Compound & Symmetry & Theory & Remark & Mixing energy relative to Ag6TaNbS8 and Au6TaNbS8 in the P-4m2 structure [meV per atom] \\
\hline
AgAu5TaNbS8 & P-4m2 & HSE & doubtful: it includes the strain energy of another functional's geometry & 2.48 \\